Calculated properties

* monoclinic SrPtSbAs (space group P2_1/m, #11): PET-OMAD-S (machine-learned potential) volume 24.2 Å³/atom
* orthorhombic BaTi2O5 (space group Pnma, #62), under uniaxial strain of -0.8% in the [010] direction: DFT-PBEsol hole mass (harmonic mean over directions) 8.612 m_e, energy relative to the unstrained cell 0.468 meV/atom, uniaxial stress, positive in tension -1.341 GPa
* monoclinic AsFCl2 (space group Cm, #8): rev-vdW-DF2 lattice constant a 6.016 Å, lattice constant c 4.228 Å, density 2.729 g/cm³, mean distance to the nearest neighbour 2.019 Å, β of the conventional cell 132.0 °
* rocksalt ErP, (110) biaxial strain, ε∥ = +3.6%, ε⊥ = 0: DFT-PBEsol (remark: not the ground state) mean distance to the nearest neighbour 2.828 Å, shortest distance from Er to its first shell of neighbours 2.828 Å, longest distance from Er to its first shell of neighbours 2.878 Å